DFT results

Task: estimate the DFT-r2SCAN result for Mg diffusion in fcc Ir (bulk) (remark: this method missed its lab check).
Answer: migration barrier of the pair of substitutional Mg and a vacancy on Ir sites 2.66 eV

Task: estimate the PBEsol ΔSCF on r2SCAN+rVV10 geometries result for a C atom (bonded to 2 H, N and C; one of 2 alike) of intact adsorbed trimethyl(pyrrolidino)silane on anatase TiO2(001) hydroxylated to 4.7 terminal OH groups/nm² (surface coverage 0.78 nm⁻²) (remark: its lab check passed, but had no case like this; the real surface's full reconstruction is left out; at best metastable, as a reacted form is lower).
Answer: core-level C 1s binding energy (from the vacuum level of the adsorbate-free surface, calibrated to one measured line) 290.44 eV

Task: estimate the harmonic transition-state theory on RPBE//rev-vdW-DF2 result for the reaction AlHF* → AlH* + F* on Pt(111) (remark: the saddle has no imaginary mode on a rigid slab).
Answer: log10 of the forward rate constant in s⁻¹ (200 °C) -6.5, log10 of the forward rate constant in s⁻¹ (300 °C) -3.3, log10 of the forward rate constant in s⁻¹ (400 °C) -1.0 and log10 of the backward rate constant in s⁻¹ (300 °C, per site at unit coverages) 10.2

Q: What does RPBE//rev-vdW-DF2 give for Mo(NH2)(CO)4* → Mo(NH2)(CO)3* + CO* on the Mo/N-terminated β-Mo2N(001) surface (remark: a ligand is bound by another atom than usual; the barrier may be far too high, as the path may not begin at the reactant's lowest pose)?
A: The activation barrier from the adsorbed reactant is 0.42 eV.

Task: estimate the optB88-vdW//rev-vdW-DF2 result for (CH3)2NNH2 coadsorbed with EtCp on Rh(111) (EtCp preadsorbed at 1.9 nm⁻²) (simulation cell of 1.57 nm² in the surface plane) (remark: the same calculation in rev-vdW-DF2 missed its lab check on clean surfaces; the clean surface's cell may differ in width).
Answer: change in adsorption energy from the clean surface (positive if weaker) 0.47 eV

Task: estimate the PBEsol on HSE06 geometries result for In on Si's site next to Se on Si's site in diamond cubic Si (Fd-3m) (charge 0, spin 1/2, about C3v symmetry, nucleus: Si with 4 Si at 2.36 Å, 4.49 Å from the atom with the most spin, mean of 3 alike) (remark: probably depends on the cell's size; the isotropic part lacks core polarization).
Answer: isotropic ²⁹Si hyperfine coupling a -12.8 MHz and axial ²⁹Si hyperfine coupling b (A∥ = a + 2b) 0.04 MHz

Task: estimate the r2SCAN+rVV10 result for isolated Zn atom on defective free-standing ML 1H-MoTe2 (one V_Te, upper Te sublayer) (at the first-order saddle point of the penetration path).
Answer: height above the sheet's mid-plane -1.91 Å, Bader charge of Zn 0.32 e, Hirshfeld moment of Zn 0.00 μB, net spin moment 0.0 μB, shortest Zn-Te distance 2.37 Å and shortest Zn-Mo distance 2.50 Å

Task: estimate the r2SCAN on r2SCAN+rVV10 geometries result for the reaction Sn-O + H2O → Sn-OH + H-O of one molecule with one Sn-O bond in amorphous phase of ZnSnO3 (bond length 2.29 Å, site chosen for a low product, attacked atom Sn (6 O), leaving atom O (2 Zn, 2 Sn, at 97°, 102° and 133° to the bond)) (remark: barely checked against measurements; a learned potential made the glass; other bonds change too; probably about 0.2 eV too low, to judge by coupled cluster on molecules; the search is unsure in glasses with a metal; the attacked bond doesn't fully break).
Answer: transition-state energy (relative to the free gas and the empty glass) 1.32 eV and activation barrier (from the molecule's lowest state beside the bond) 1.60 eV

Q: What does DFT-r2SCAN give for an O atom (bonded to 3 Ga; 2.80 Å from the defect) at interstitial H (charge -1; as a hydroxyl; nearest metals Ga at 2.3 Å, Ga at 2.5 Å, Ga at 2.5 Å, Ga at 2.6 Å and Ga at 2.7 Å) in amorphous multicomponent oxide with In, Ga and Zn cations in a mole ratio of 1:4:1 (remark: not checked against measurements; a learned potential made the glass; it may ionize in a larger cell; metals trap two of the electrons, and in HSE06 such forms are almost never as stable as charge +1; without the cell's charged background, about 0.2 eV higher per unit of positive charge; with the core hole its sign may differ)?
A: The initial-state O 1s binding-energy shift (relative to its element's mean in the defect-free film) is 0.19 eV and the initial-state O 1s binding-energy shift (relative to the same atom without the defect) is 0.11 eV.

Q: What does r2SCAN on r2SCAN+rVV10 geometries give for a surface O atom (bonded to 4 Hf; 2.8 Å below the adsorbate-free surface's top heavy atom) beside reacted SiH(NMe2)3 (split into C4H13N2Si (on Hf and O) and C2H6N (on Hf)) on clean monoclinic HfO2(001) slab (surface coverage 0.95 nm⁻²) (remark: the surface is metastable, as it has a lower form; other products may be lower)?
A: The Bader charge of O (ground state) is -1.35 e and the Bader charge of O (with the core hole, counting its charge) is -0.82 e.

Task: estimate the r2SCAN+rVV10 result for one CO2 molecule in a-C:H (36 at.% H, C96H54) (at one cell's bottleneck, in a ring of 23 C atoms, centred 1.52 Å from the nearest atom of the undisturbed glass, closest contact O to H 1.83 Å) (remark: the glass is a bond-switching model; for the intact gas, which may also react with the glass).
Answer: length of the hop over the barrier 5.6 Å, largest net move of an atom of the glass in the hop over the barrier 0.6 Å, barrier of that single hop from its shallower side (at coarser settings) 0.27 eV and barrier of that single hop from its deeper side (at coarser settings) 1.93 eV

Task: estimate the DFT-HSE06 result for Hf on Al's site next to Zn on Al's site in wurtzite AlN (P63mc) (charge +1, spin 1/2, about Cs symmetry, nucleus: Zn with 4 N at 1.96 to 2.19 Å, part of the defect, 2.19 Å from the atom with the most spin).
Answer: quadrupole coupling eQVzz/h of ⁶⁷Zn 49.0 MHz, field-gradient asymmetry η 0.25, net spin on the atom (in its Voronoi cell) 0.050 electrons, net s spin on the atom (in its PAW sphere) -0.012 electrons, net p spin on the atom (in its PAW sphere) 0.021 electrons and net d spin on the atom (in its PAW sphere) 0.042 electrons

Q: What does DFT-r2SCAN give for an O atom (bonded to 1 In and 2 Ga at 1.85 to 2.10 Å) in amorphous multicomponent oxide with In, Ga and Zn cations in a mole ratio of 2:3:1 (melt-quench model no. 8, without defects) (remark: such values missed their lab check; a learned potential made the glass)?
A: The quadrupole coupling C_Q of ¹⁷O is 4.91 MHz and the field-gradient asymmetry η is 0.43.

Q: What does DFT-r2SCAN give for the 102 O atoms in amorphous In-Zn-O with In:Zn = 5:1 (melt-quench model no. 6, without defects) (remark: not checked against measurements; a learned potential made the glass)?
A: The standard deviation over atoms of the initial-state O 1s shift is 0.31 eV, the lowest initial-state O 1s binding-energy shift (relative to their mean) is -0.86 eV and the highest initial-state O 1s binding-energy shift (relative to their mean) is 0.65 eV.

Task: estimate the RPBE on r2SCAN+rVV10 geometries result for a short-circuited Ru(0001)/ZrO2(111)/Ru(0001) capacitor with a polar Pca2_1 film (6 cation planes thick, hcp Ru strained to fit the film, abrupt single-domain model, polarization counted from cubic fluorite, with 1/2 O removed for each outermost cation at its top interface, polarized away from the top interface) (remark: not checked against measurements).
Answer: shift of the top interface's electron barrier from the stoichiometric interface's -0.19 eV

Task: estimate the DFT-HSE06 result for a defect pair of F at an interstitial site and a Li-on-Zn substitution in InGaZnO4 (P2/m) (cation-ordered cell, M = 2 μB at charge 0, M = 1 μB at charge -1) (remark: the same atoms are lower as another defect; from an extrapolated curve; such values missed their lab check).
Answer: relaxation energy (charge 0, from the geometry of charge -1) 1.16 eV and Huang Rhys factor (charge 0, from the geometry of charge -1) 40

Task: estimate the DFT-r2SCAN result for a Si vacancy with added 2 H near the interface of nitrided SiO2 on 4H-SiC(11-20) (2.2 Å into the 4H-SiC from interface 1) (remark: one site in one model; not checked against measurements).
Answer: binding energy (positive if bound) relative to 2 free H atoms (charge -2 before and after) 8.44 eV

Task: estimate the DFT-r2SCAN result for an N vacancy near the interface of Si3N4 on GaN(1-100) (4.4 Å into the GaN from interface 2, at a site bonded to 4 Ga) (remark: one site in one model; the same calculation in HSE06 missed its lab check).
Answer: effective correlation energy U (charge 0) 0.17 eV

Task: estimate the PBEsol ΔSCF on r2SCAN+rVV10 geometries result for a Zr atom (bonded to 4 N, and to O of the surface) of intact adsorbed Zr(NMe2)4 on clean (100) surface of MgO (surface coverage 0.71 nm⁻²) (remark: its lab check passed, but had no case like this; its calibration, in a metal, may not carry over; less sure for a transition metal in a compound).
Answer: core-level Zr 3d5/2 binding energy (from the vacuum level of the adsorbate-free surface, calibrated to one measured line) 184.78 eV

Task: estimate the LDA on PBEsol geometries result for randomly placed interstitial O atoms in TiSi2 (Cmcm) (6.1 per 100 lattice sites, begun on the site that a later DFT search found).
Answer: density of states at the Fermi level 0.34 states/(eV atom)

Task: estimate the DFT-r2SCAN result for diffusion of the pair of substitutional P and a vacancy on Si sites along the (112)[1-10] symmetric tilt grain boundary in C11b WSi2 (remark: not checked against measurements).
Answer: migration barrier (along [1-10]) 2.24 eV, migration barrier (along [11-1]) 2.67 eV, migration barrier in the easiest direction minus the bulk's 1.27 eV and migration barrier in the easiest direction minus the bulk's, plus the segregation energy -0.62 eV

Task: estimate the rev-vdW-DF2 result for SiH4(ads) → SiH3(ads) + H(ads) on Me-amd-precovered (3.2 nm⁻²) Co/Si-terminated CoSi(100) (1.56 nm² cell, Me-amd: N,N'-dimethylacetamidinate) (remark: this method missed its lab check on clean surfaces' barriers; the layer has a lower arrangement that the search missed).
Answer: energy of the transition state relative to the gas-phase reactant -0.55 eV

Task: estimate the rev-vdW-DF2 result for Ru(chd)(CO)3 adsorbed on Ru(0001) precovered with 3.8 CO per nm² (1.59 nm² cell, chd: 1,3-cyclohexadiene).
Answer: net Bader charge on the adsorbate -1.23 e, work function change on adsorption -0.78 eV and highest harmonic wavenumber of the adsorbate 3101 cm-1

Q: What does DFT-PBEsol give for wurtzite AlN co-doped with Ca (4.17% of cation sites) and Sn (4.17% of cation sites) (zero external stress, single Al44Ca2Sn2N48 SQS cell, lowest-lying free (unconstrained) switching path found, 48-f.u. cell) (remark: not checked against measurements)?
A: The switching barrier is 83.1 meV per formula unit.